Simulation summary

| Formula | Method | Remark | Segregation energy from its most stable site in bulk Ir (negative if bound) [eV] |
|---|---|---|---|
| molybdenum diffusion along the Σ11 (113)[1-10] symmetric tilt grain boundary in face-centered cubic iridium | r2SCAN | this method missed its lab check | -0.04 |